optB86b-vdW predicts that AgAlO2 in P4/mmm (remark: doubtful) has a DOS near E_F (about ±0.2 eV) of 0.132 states/eV per atom.